Calculated properties

According to PBEsol, a neutral gallium-on-ruthenium antisite in rhombohedral Ga₃Mg₂Ru (space group R-3m) (24-site supercell, all Δμ = 0 relative to the elemental phases) has an energy of formation of 1.88 eV.
According to AM05, Mn5Fe5Ga2 (space group C2/m) (remark: doubtful) has a density of states within about 0.4 eV of the Fermi energy of 0.989 states/eV per atom, an electron spin polarization in an energy window around EF of 2.54 % and a maximum local spin moment of 1.845 μ_B.